Calculated properties

transition-state theory on optB88-vdW//r²SCAN+rVV10 predicts that tetrakis(dimethylamido)hafnium adsorbed on a full inhibitor layer of aniline (bound by aniline → C6H6N* + H*; 4.5 per nm²), less one molecule per cell, on bare TiSi2 (C54) (001) (supercell area 1.57 nm², p_gas = 10 Pa) (remark: not checked against measurements; other bonds change too; the slab has a lower form; with estimated vibrations) has a log10 of the equilibrium fractional coverage by the intact molecule, ignoring reactions (250 °C) of -4.6.
PBEsol ΔSCF on HSE06 geometries predicts that an O atom (bonded to 2 Si at 1.64 to 1.65 Å with an angle of 127°; 6.1 Å into the amorphous SiO2 from the interface) in a stack of nitrided Si(110)/SiO2 stack (remark: atoms' shifts narrowly missed their lab check; one small model of the interface) has a core-level O 1s binding-energy shift (relative to the mean line inside the amorphous SiO2) of 0.00 eV, an initial-state part of the O 1s shift (relative to the mean line inside the amorphous SiO2) of 0.08 eV and a final-state (screening) part of the O 1s shift (relative to the mean line inside the amorphous SiO2) of -0.08 eV.
r²SCAN predicts that a vacant oxygen site in A-type lanthanum oxide (charge state +2, at the O site coordinated by 4 La at 2.37–2.45 Å) has a Bader charge of La (mean over 3 atoms 2.5 Å from the defect's centre) of 2.06 e, a Bader charge of O (mean over 2 atoms 2.6 Å from the defect's centre) of -1.38 e, a Bader charge of O (one atom 2.7 Å from the defect's centre) of -1.38 e, a Bader charge of La (one atom 2.7 Å from the defect's centre) of 2.07 e, a Bader charge of O (mean over 3 atoms 2.8 Å from the defect's centre) of -1.43 e and a Bader charge of La (one atom 3.7 Å from the defect's centre) of 2.10 e.
scalar-relativistic PBE0 predicts that a single gas-phase pair of neutral Ba and Hg atoms (lowest electronic state found, classical scattering, repulsive part of the potential, vs. center-of-mass energy) (remark: not checked against measurements) has a momentum-transfer cross section (at 100 eV) of 6.07 Å², a momentum-transfer cross section (at 300 eV) of 3.96 Å², a momentum-transfer cross section (at 1000 eV) of 2.33 Å² and a momentum-transfer cross section (at 3000 eV) of 1.30 Å².
ωB97M-V with measured sublimation enthalpies and rev-vdW-DF2's formation energy of the solid predicts that the reaction Ru(acac)3(g) + Al(CH3)3(g) + 1/2 H2(g) → RuAl(s) + Hacac(g) + 1/2 CH3CHCHC(CH3)O(g) + 3/2 CH3CCC(CH3)O(g) + 3/2 HCHO(g) + 3/2 CH4(g) + 1/2 H2O(g) (Hacac: acetylacetone (enol), acac: acetylacetonate) (remark: this method missed its lab check) has a reaction enthalpy at 298 K of 1.98 eV.
LDA predicts that polar orthorhombic ZrO2 (No. 29) with La on 6.25% of cation sites, filling adjacent cation planes perpendicular to the b axis one after another, and compensating vacancies on 1.56% of O sites (zero stress, Zr30La2O63 supercell, single domain, axis 1 ∥ long axis, axis 3 ∥ P (fluorite reference)) (remark: not checked against measurements) has an elastic constant C11 of 365 GPa, an elastic constant C22 of 370 GPa, an elastic constant C33 of 358 GPa, an elastic constant C23 of 135 GPa, an elastic constant C13 of 121 GPa and an elastic constant C12 of 154 GPa.
r²SCAN with half a core hole gives an O atom (neighbours In at 2.08 Å (which has 4 O), In at 2.09 Å (5 O), In at 2.21 Å (6 O); 2.28 Å from the defect) at an O vacancy (charge +2; the missing O was bonded to 4 In; nearest metals In at 2.3 Å, In at 2.3 Å, In at 2.6 Å, In at 2.6 Å and In at 3.3 Å) in a-In–Ga–Zn–O with cation ratio In:Ga:Zn = 4:2:3 (broadening width 1 eV, energies corrected to reproduce the experimental peak in ZnO) (remark: not checked against measurements; a learned potential made the glass) a peak cross-section of the O K-edge absorption (1st of 2 peaks) of 1.20 Mb and a peak cross-section of the O K-edge absorption (2nd of 2 peaks) of 0.65 Mb.
r²SCAN+rVV10 predicts that initially bare NiSi(010), in the setting Pnma, whose b is the shortest axis, after adsorbing 0.9 F per nm² (1.13 nm² cell) (remark: a rebuilt layer, which a real surface needn't reach; the starting surface has a lower form) has a number of broken back bonds in the cell of 4.
CCSD(T)//ωB97X-D3(BJ) predicts that Co(CO)2⁺ formation from gas-phase CoF(CO)2 (e⁻ + CoF(CO)2 → Co(CO)2⁺ + F + 2e⁻) (remark: not checked against measurements) has a thermochemical threshold energy at 0 K of 11.64 eV.
RPBE on r²SCAN+rVV10 geometries predicts that the Cu/o-ZrO2/Cu stack in short circuit ((001)-oriented Pca2_1 film, (111)-oriented metal) (8 cation layers, mismatch taken up by straining the fcc Cu, abrupt interfaces, no domain walls, P = 0 taken at cubic fluorite) (remark: not checked against measurements) has an out-of-plane electric field in the film (negative if it opposes the polarization) of 1.7 MV/cm.
r²SCAN + a Boltzmann size-effect model gives Heusler AlScAu2 (monocrystalline, zero surface specularity, mean over crystallographic orientations) (remark: not checked against measurements; its bulk resistivity comes from a calculation that missed its lab check; the phonons aren't converged; the lattice has imaginary phonons at 295 K in one or more functionals) a thin-film resistivity at 295 K (5 nm thick) of 53.3 μΩ cm, a thin-film resistivity at 295 K (10 nm thick) of 47.5 μΩ cm, a thin-film resistivity at 295 K (20 nm thick) of 44.8 μΩ cm and a thin-film resistivity at 295 K (50 nm thick) of 43.4 μΩ cm.
CCSD(T)//ωB97X-D3(BJ) predicts that SiH3⁻ formation from gaseous B(SiH3)Cl2 by electron-induced ion-pair dissociation, leaving BCl2⁺ (remark: not checked against measurements) has a thermochemical threshold energy at 0 K of 9.63 eV.
ωB97M-V//ωB97X-D3(BJ) gives the gas-phase dissociation MoF5(NH2)⁺ → MoF5 + NH2⁺ (remark: not checked against measurements) a dissociation energy at 0 K of 2.82 eV.
GGA-PBEsol predicts that a-Ir80C20 (melt-quench model) (remark: some light atoms bonded to each other; not fully relaxed; a learned potential made the glass) has a density of 19.2 g/cm³.
r²SCAN predicts that N occupying the oxygen site in underdense a-InGaZnO4 (ρ = 5.24 g cm⁻³) (E_F = E_C, μ = ½E(N2) and ½E(O2), site with original d(O–Ga) = 1.82 Å, d(O–Zn) = 1.90 Å, d(O–In) = 2.11 Å) (remark: a learned potential made the glass; not checked against measurements, and a related check on crystals missed; a single hole may be bound too weakly; one site in one model) has a formation energy (charge 0) of 4.57 eV.
rev-vdW-DF2 gives the reaction CCN* → CN* + C* on Ru(10-15) a C-C distance in the transition state (breaking bond) of 2.01 Å, a magnitude of the transition state's imaginary frequency (rigid slab) of 449 cm-1, a net Bader charge on the adsorbate in the transition state of -1.14 e and a zero-point correction to the forward barrier of -0.05 eV.
r²SCAN + Boltzmann transport with a constant mean free path predicts that YRu2Si2 (I4/mmm) (r2SCAN structure) (remark: this method missed its lab check) has an apparent carrier density from the size of the mean Hall coefficient at 295 K of 3.63 ×10²² cm⁻³ and a Hall mobility at 295 K per nm of mean free path of 1.28 cm²/(V s).
rev-vdW-DF2 on r²SCAN+rVV10 geometries predicts that single Sc adatom on freestanding single-layer h-BN with an B-centred tetravacancy (central B and its three neighbours removed) (remark: the same calculation in r2SCAN+rVV10 missed its lab check) has a binding energy (at its deepest site, against the free atom, positive if bound) of 2.88 eV and an energy relative to an adatom on the pristine sheet (at its deepest site) of -2.34 eV.
r²SCAN+rVV10 predicts that Sn-alloyed polar Pca2₁ Hf0.5Zr0.5O2 with Sn on 6.25% of cation sites ((111) film, 0% epitaxial strain, one Hf15Zr15Sn2O64 SQS supercell) (remark: not checked against measurements) has a lattice constant a of 5.257 Å, a lattice constant b of 5.034 Å and a lattice constant c of 5.062 Å.
r²SCAN predicts that ZnO (P63mc) with Zr on 6.25% of the Zn sites (2.6×10²¹ cm⁻³) (periodic array of neutral dopants, at the undoped r2SCAN lattice, no spin-orbit coupling) (remark: not checked against measurements) has a shift on doping of the lowest level into which the valence band edge splits of -0.616 eV, a spectral weight of the lowest level into which the valence band edge splits of 9 %, a shift on doping of the second-lowest level into which the valence band edge splits of 0.043 eV and a spectral weight of the second-lowest level into which the valence band edge splits of 67 %.
transition-state theory on HSE06-D3(BJ)//r²SCAN+rVV10 gives (cyclopentadienyl)trimethoxohafnium adsorbed on amorphous Ta2O5 with 4.7 OH/nm² (supercell area 1.27 nm², p_gas = 10 Pa) (remark: not checked against measurements; includes a rearrangement of the surface; one patch of a glass that a learned potential made; the slab has a lower form) a log10 of the equilibrium fractional coverage by the intact molecule, ignoring reactions (250 °C) of -0.1.
rev-vdW-DF2 gives the elementary step CH2C(CH2)O* + O* → CH2C(CH)O* + OH* on Cu(111) (remark: not checked against measurements) a reaction energy (each species adsorbed separately) of 0.49 eV.
r²SCAN+rVV10 gives the reaction Mo(CO)6 → Mo(CO)5* + CO on amorphous MoO3 with 4.1 OH/nm² (model of the native oxide on Mo) (1.46 nm² periodic slab model) (remark: this method missed its lab check on barriers; from a constrained structure, not a true saddle; one patch of a glass that a learned potential made) an activation barrier (from the adsorbed state) of 1.31 eV and a transition-state energy (relative to the separated reactants) of 0.59 eV.
HSE06 on r²SCAN geometries predicts that a Ga atom (bonded to 4 O at 1.82 to 1.89 Å) in a-In–Ga–Zn–O with cation ratio In:Ga:Zn = 5:1:6 (melt-quench model no. 1, without defects) (remark: such values missed their lab check; a learned potential made the glass) has a quadrupole coupling C_Q of ⁷¹Ga of -21.0 MHz.
LDA predicts that polar orthorhombic (Pca21) ZrO2 with Ba on 3.12% of the cation sites and compensating vacancies on 1.56% of the O sites (stress-free, one quasi-random Zr31BaO63 cell, uniform polarization reversal with oxygen crossing the cation planes, through Pbcm) (remark: the same calculation in r2SCAN+rVV10 missed its lab check; real films switch at far lower fields) has an intrinsic coercive field from the path's steepest slope (forward) of 15.0 MV/cm and an intrinsic coercive field from the path's steepest slope (backward) of 15.0 MV/cm.
rev-vdW-DF2//r²SCAN+rVV10 gives the etch step (*O)4Si + HF(g) + NH3(g) → (*O)3SiF + *OH + NH3(g) (HF breaking the Si-O back bond, with NH3 as the proton's relay) on bare α-quartz SiO2(0001), closed by siloxane bridges (lateral cell size: 1.44 nm²) (remark: not checked against measurements) a co-adsorption energy of both molecules before reaction (negative if bound) of -0.92 eV and a reaction energy (from the separated reactants to the separated products, at the best site found) of -1.07 eV.
r²SCAN+rVV10 gives rutile TiO2 with 2 Y for Ti and 2 interstitial H in 8 formula units (lowest arrangement found, stress-free, space group Ima2) (remark: not checked against measurements) a share of O in the valence band edge of 0.98, a share of Ti in the conduction band edge of 0.89 and a share of O in the conduction band edge of 0.08.
GGA-PBEsol gives the band of the rock of CH3 bonded to Si (mixed with the bend of OH bonded to two Al; the highest in wavenumber of 3 such; 3 modes per cell) at the reacting site after the step O-H* + SiMe3Cl → O-SiMe3* + HCl on hydroxyl-covered (0001) face of alpha-Al2O3 with 15.3 bridged OH groups/nm² (slab model with a cell area of 1.4 nm²) (remark: such values missed their lab check in r2SCAN+rVV10; the product may have lower forms) a harmonic wavenumber (intensity-weighted mean) of 812 cm-1.
r²SCAN+rVV10//rev-vdW-DF2 predicts that the reaction 4 TiAl(s) + AlCl3(g) → 5/2 TiAl2(s) + 3/2 TiCl2(s) (remark: this method missed its lab check, putting depositions too far uphill) has an electronic reaction energy of -2.38 eV, a reaction free energy with each gas at 1 bar (200 °C) of -1.20 eV, a reaction free energy with each gas at 1 bar (300 °C) of -0.97 eV and a reaction free energy with each gas at 1 bar (400 °C) of -0.75 eV.
PBE0-D3(BJ)//ωB97X-D3(BJ) gives the gas-phase ion-pair formation e⁻ + Rh(OMe)3 → Rh(OMe)2⁻ (rearranged) + OCH3⁺ (rearranged) + e⁻ (remark: not checked against measurements) a thermochemical threshold energy at 0 K of 7.81 eV.
ωB97M-V/C-PCM//B3LYP-D4 gives the aqueous cleavage of the Si-N bond of Si(NHSiH3)2(OH)-NHSiH3 (a cluster model of silicon nitride) by NH2O⁻ (3 further explicit waters, etchant at 1 mol/L, associative path) (remark: this method missed its lab check) a Gibbs energy of the product complex relative to the separated reactants (25 °C) of -26.5 kJ/mol.
PBEsol + Landauer transport predicts that interstitial O impurity in the Σ23 (5 -14 3)/(-5 -13 6) asymmetric boundary of bcc Mo, misorientation angle 40.5° (number 36 of 86 candidate sites, most stable first, ranked by a machine-learned force field, solute areal density 0.66 nm⁻²) (remark: the same calculation in r2SCAN missed its lab check on pure metals' clean boundaries) has a specific resistance added to the clean boundary's of 0.066 fΩ m², a specific resistance of 0.957 fΩ m², a mean electron reflection probability (incident from the (5 -14 3) grain) of 54.9 %, a mean electron reflection probability (incident from the (-5 -13 6) grain) of 54.3 % and a Landauer conductance per area of 0.5703 ×10¹⁵ S/m².